[BEEF-vdW] Mn3FePt2Al6 [I4mm, #107] (remark: doubtful: it includes the strain energy of another functional's geometry): ΔHf = -0.49 eV/atom
[r²SCAN+rVV10] YbPdCu4 [F-43m, #216], nickel-for-copper substitution, substituted fraction x = 1/16: D(E) averaged from about 0.4 eV below to about 0.4 eV above EF = 2.326 states/eV per atom